Simulation summary

Y2Al (Pnma), r2SCAN structure, axes b < a < c by r²SCAN + SOC + Boltzmann transport with a constant mean free path (remark: not checked against measurements) -> transverse orbital magnetoresistance Δρ/ρ (averaged over three axes, with field times mean free path at 100 T nm) 2.0 %, transverse orbital magnetoresistance Δρ/ρ (averaged over three axes, with field times mean free path at 1000 T nm) 46 %, longitudinal orbital magnetoresistance Δρ/ρ (averaged over three axes, with field times mean free path at 100 T nm) 0.55 %, longitudinal orbital magnetoresistance Δρ/ρ (averaged over three axes, with field times mean free path at 1000 T nm) 7.3 %
wz-AlN:Zn,Zr with 8.33% Zn and 8.33% Zr as percentages of all cation sites, 0 GPa, Al40Zn4Zr4N48 quasirandom supercell, single configuration, one polar domain by GGA-PBEsol (remark: not checked against measurements) -> elastic constant C11 335 GPa, elastic constant C12 140 GPa, elastic constant C13 115 GPa, elastic constant C33 296 GPa, elastic constant C44 96 GPa
wurtzite GaN doped with 8.33% Gd on the cation sites, (0001) epitaxial film, biaxial strain of 0%, alloy modelled by one Ga44Gd4N48 SQS, spatially uniform P reversal passing through hexagonal BN-like layers by DFT-LDA -> spontaneous polarization (half the charge switched along c) 129.5 μC/cm²
V_O defect in amorphous In-Ga oxide, In/Ga = 3/1 by HISS (remark: a learned potential made the glass; not checked against measurements) -> standard deviation over sites of the lowest single-hop barrier (charge +2, the vacancy moves) 0.27 eV
Si dangling bond back-bonded to two O atoms and one Si atom near the SiO2/Si0.75Ge0.25(110) interface (Si0.75Ge0.25 strained to Si), depth in a-SiO2 = 1.4 Å, relative to interface 1 by HSE06 hybrid DFT (remark: one site in one model; this method missed its lab check) -> effective correlation energy U (charge 0) 0.88 eV
gaseous AlCl(NHtBu), name: (tert-butylamido)chloroaluminium by ωB97X-D3(BJ) -> zero-point energy 3.821 eV
bare NiSi (010) substrate (Pnma axes, b < a, c), C atom (bonded to O and W, and to Ni of the surface; one of 2 alike) of intact adsorbed W(CO)6, surface coverage 0.89 nm⁻² by r²SCAN+rVV10 (remark: the thin slab distorts; the surface is metastable, as it has a lower form; a bond of the surface opens) -> bond length C-O 1.16 Å, bond length C-W 2.36 Å, bond length C-Ni (to the surface) 1.88 Å, height above the adsorbate-free surface's top heavy atom 2.0 Å
gas-phase electron–GeCl2(NH3) collision process yielding the GeCl(NH3)⁺ fragment ion, a neutral Cl atom and 2 free electrons by ωB97M-V//ωB97X-D3(BJ) (remark: not checked against measurements) -> thermochemical threshold energy at 0 K 10.41 eV
β-Si3N4(0001) with 6.0 NH2 and 6.0 NH per nm², C atom (bonded to 3 H and Al; one of 3 alike) of intact adsorbed AlMe3, coverage 0.67 per nm² by r²SCAN ΔSCF on r²SCAN+rVV10 geometries (remark: its lab check passed, but had no case like this) -> core-level C 1s binding energy (from the vacuum level of the adsorbate-free surface, calibrated to one measured line) 286.92 eV
anation of aqueous [TiF4(H2O)2] by F⁻ to give [TiF5(H2O)]⁻ and H2O by ωB97M-V/C-PCM//B3LYP-D4 with no outer waters (remark: the same calculation in ωB97M-V/SMD missed its lab check) -> log10 of the binding constant at 25 °C 19.8
iridium (Fm-3m), open step along [11-2] on the (111) surface, no reconstruction, monolayer-high, from the (132) vicinal surface with 5.4 Å wide terraces by GGA-PBEsol -> lowering of the step energy by relaxation (per period) 286 meV, number of missing neighbours per period (within 3.25 Å, beyond the terraces') 4, step period 4.70 Å, step height 2.21 Å
step MoO2Br2* + H* → MoO2Br* + HBr* on the Si-terminated (112) facet of the tetragonal phase of MoSi2 by optB88-vdW//rev-vdW-DF2 (remark: the same calculation in rev-vdW-DF2 missed its lab check) -> activation barrier from the separately adsorbed reactants 1.29 eV